tavorite lithium vanadium fluorophosphate was studied in HSE06+D3 (remark: the magnetic order is undecided), where its total magnetic moment per atom equals 0.25 Bohr magnetons per atom.

Within r2SCAN+rVV10, ScAlSe3 (space group Ama2) is found to have a total magnetic moment per atom of 0.00 Bohr magnetons per atom.